First-principles data

rev-vdW-DF2 run on TS geometry for migration of atomic sulfur into Mo(111), θ = 1.9 S atoms nm⁻², between the preferred surface site and the preferred subsurface site 2.15–4.3 Å deep (remark: the saddle leads to a state with a displaced host atom) finished: vertical position of S above the clean surface's outermost atoms = -3.63 angstrom, distance from the sulfur atom to its nearest molybdenum neighbor = 2.18 angstrom, net charge on sulfur (Bader partitioning) = -1.03 e
rev-vdW-DF2 run on the transition state for diffusion of S into the Si/Ti-terminated TiSi(210) surface, axes b < c < a, 1.0 S atoms/nm², between its most stable site on the surface and that up to 2.15 Å deep (remark: the saddle leads to a state with a displaced host atom) finished: vertical position of S above the clean surface's outermost atoms = -1.36 angstrom, distance from the sulfur atom to its nearest titanium neighbor = 2.21 angstrom, distance from the sulfur atom to its nearest silicon neighbor = 2.46 angstrom, net charge on sulfur (Bader partitioning) = -1.23 e